{"formula": "interstitial W in amorphous HfAl₂O₅", "case": "q = 0, average of the lowest-energy sites of the cells", "xc": "DD-PBE0 on r2SCAN geometries", "remark": "not checked against measurements; a learned potential made the glass; the glass settled further in some cells", "solution energy relative to a free tungsten atom [eV]": -2.44}
{"formula": "reaction NiCp(NO)* → Ni(Cp)* + NO* on Si-terminated NiSi2(111) precovered with 15.6 Ni per nm²", "case": "surface cell area 1.15 nm²", "xc": "harmonic transition-state theory on r2SCAN+rVV10//rev-vdW-DF2", "remark": "the same calculation in rev-vdW-DF2 missed its lab check on clean surfaces' barriers; may be too fast, as any rise to the separated fragments isn't counted", "log10 of the rate constant of the forward reaction in s⁻¹ at 200 °C": 2.1, "log10 of the rate constant of the forward reaction in s⁻¹ at 300 °C": 4.0, "log10 of the rate constant of the forward reaction in s⁻¹ at 400 °C": 5.3, "log10 of the probability of reaction per surface impingement from the gas at 300 °C": 0.0}